Simulation summary

r2SCAN and r2SCAN+rVV10 predicts that magnesium mercury telluride (MgHgTe2) (No. 160) has a maximum polar-mode LO frequency ωLO of 271 cm^-1.